First-principles data

Q: What does r2SCAN give for an In atom (neighbours O at 1.99, 2.05, 2.10 and 2.14 Å; nearest metal In at 3.16 Å; 4.4 Å from the defect) at an O vacancy (charge +1; the missing O was bonded to 2 In and 2 Zn; nearest metals In at 2.2 Å, Zn at 2.4 Å, In at 2.5 Å, Zn at 2.6 Å and Ga at 3.7 Å) in a-InGaZnO₄ (low density, 5.24 g/cc) (remark: a learned potential made the glass; this form is never the stable one in HSE06)?
A: The integrated s spin density within the atom's PAW sphere is 0.003 electrons, the n_p↑ − n_p↓ within the atomic PAW sphere is 0.002 electrons and the d spin density integrated over the atom's PAW sphere is 0.001 electrons.

Task: estimate the HSE06 on r2SCAN geometries result for a Ga atom (neighbours O at 1.92, 1.92, 1.97 and 1.99 Å; nearest metal Ga at 2.95 Å; 1.7 Å from the defect) with the most spin in its sphere at an O vacancy (charge +1; the missing O was bonded to 3 Ga; nearest metals Ga at 1.7 Å, Ga at 1.9 Å, Ga at 2.0 Å, Ga at 3.1 Å and Ga at 3.4 Å) in a-Ga₂O₃ (remark: a learned potential made the glass; this form is never the stable one in HSE06).
Answer: integrated s spin density within the atom's PAW sphere 0.105 electrons, n_p↑ − n_p↓ within the atomic PAW sphere 0.077 electrons and d spin density integrated over the atom's PAW sphere 0.012 electrons